Crystal, Symmetry, Case, Theory, Remark, E_vac − E_VBM [eV]
alpha-quartz GeO2, -, "(10-11) surface plane, 10.3 Å thick layer", EV93, -, 6.99
AgMgCl3, #162, "(10-10) surface plane, 5.7 Å thick layer", r2SCAN, -, 7.50
Bi3SbGa2Te9, Cm, "sheet, 1 layer", rVV10, -, 5.17
aragonite CaCO3, #62, "(001) surface plane, 11.9 Å thick layer", PBEsol, -, 5.07
ordered GaTe0.5S0.5, #186, "free-standing 2D crystal, 1L", rSCAN, doubtful, 5.11
AgS2, #69, "free-standing 2D crystal, 1L", HSE06+D3(BJ), -, 6.03
inverse perovskite Ba3GeO, #62, "(100) surface plane, 15.1 Å thick layer", r²SCAN+rVV10, -, 1.81
TiCsSeS2, #2, "(100) surface plane, 10.8 Å thick layer", HSE06, -, 5.49